Calculated properties

DFT (r2SCAN) gives the (001) surface plane of Ba2SnBi2 in Immm, No. 71 (5.1 Å thick film) an average nearest-neighbor distance of 3.377 angstrom, a slab thickness between the outermost nuclei of 4.016 angstrom and a shortest interatomic distance of 3.252 angstrom.